Cl at the coherent Σ3 (112)[1-10] twin STGB of Mo (bcc), GB solute coverage = 1.37 atoms nm⁻² by DFT (r2SCAN) (remark: this method missed its lab check) → segregation energy from its most stable site in bulk Mo (negative if bound) (most stable site) -0.63 eV